Crystal, Symmetry, System, Method, Remark, Result
gas-phase dissociative ionization e⁻ + PtHMe3 → PtMe3⁺ + H + 2 e⁻, -, -, B2GP-PLYP-D3(BJ)//ωB97X-D3(BJ), not checked against measurements, thermochemical threshold energy at 0 K 8.72 eV
nickel monosilicide, Pnma, "point defect H_i, additional low-energy H_i geometry, neighbours Ni ×2 and Si ×2, nearest pristine-lattice Ni site at 1.58 Å", r2SCAN meta-GGA, "rough, from a coarse k-mesh", relaxation volume 3.6 Å³
the gas-phase reaction Sn(tBu)Cl3 → SnHCl3 + Me2C=CH2, -, -, transition-state theory on ωB97M-V//PBE0-D3(BJ), not checked against measurements, log10 of the high-pressure rate constant in s⁻¹ (200 °C) -22.0; log10 of the high-pressure rate constant in s⁻¹ (300 °C) -15.7; log10 of the high-pressure rate constant in s⁻¹ (400 °C) -11.4
amorphous-phase Ga2O3, -, "O atom (bonded to 3 Ga; 2.79 Å from the defect) (the lower in coupling of 2 such) at interstitial H (charge -1; as H on metal; nearest metals Ga at 1.5 Å, Ga at 2.3 Å, Ga at 3.0 Å, Ga at 3.4 Å and Ga at 3.5 Å)", HSE06 on r²SCAN geometries, such values missed their lab check; a learned potential made the glass; usually not the lowest form at this charge; includes a lasting rearrangement of the glass, quadrupole coupling C_Q of ¹⁷O 5.12 MHz
"polar orthorhombic Hf0.5Zr0.5O2 whose cation sites are 3.12% Y and 3.12% Sc, with 1.56% of the O sites vacant to compensate", -, "cell and ions relaxed to zero stress, single Hf15Zr15YScO63 SQS cell, single-domain state, 1 along the long axis, 3 along P measured from the fluorite phase", r2SCAN meta-GGA, not checked against measurements, piezoelectric constant e33 -1.19 C/m²; piezoelectric constant e31 -1.56 C/m²; piezoelectric constant e32 -1.46 C/m²; piezoelectric constant e15 -0.24 C/m²; piezoelectric constant e24 0.67 C/m²
ZnInGaO4, R3m, "Li on Ga's site, ordered model, charge -2, no free-carrier scattering, 1e20 defects/cm³", HSE06 (partly with r²SCAN force constants) + T-matrix and Boltzmann transport, "the same calculation in r2SCAN missed its lab check on dopants that give free carriers; the defect's scattering is probably a little low; the real, disordered material conducts heat much less well", lattice thermal conductivity at 300 K (perpendicular to c) 24.0 W/(m K); lattice thermal conductivity at 300 K (along c) 16.7 W/(m K)
gaseous AlH2(hmds), -, name: (bis(trimethylsilyl)amido)dihydridoaluminium, ωB97X-D3(BJ), -, Hirshfeld charge on the Al atom 0.51 e; Hirshfeld charge on each lone H on the central Al -0.16 e; Hirshfeld charge on the bis(trimethylsilyl)amido ligand -0.18 e
bare Rh(111) facet, -, "reaction C5H5* → C5H4* + H* (ligand's decomposition on a metal; following CpH → C5H5* + H), 0.99 nm² slab cell", r²SCAN+rVV10, r2SCAN+rVV10's magnetism here may be an artefact, Bader charge of the reacting H atom at the transition state 0.01 e